Simulation summary

IrGe4(0 0 1) surface (Ccce, orthorhombic), 11.4-Å-thick slab by optB88-vdW -> calculated Eg 0.00 eV
Ga3Al2P2As3 (Cm, monoclinic), point defect Si_Al (site 2 of 2), 1-in-6 replacement by r2SCAN+rVV10 -> substitution energy 2.13 eV
Cd8Se5Te3 (Pm), Sb substituting for Se (site 1 of 5), 1 in 10 by HSE06 -> calculated widest band gap in the vicinity of the Fermi level 0.833 eV, calculated E_LUMO − E_HOMO 0.000 eV
H4CrO2Cl2 (C2/m, monoclinic), point defect F_O, 1-in-6 replacement by GGA-PBEsol (remark: not the ground state) -> total magnetic moment per cell 13 μ_B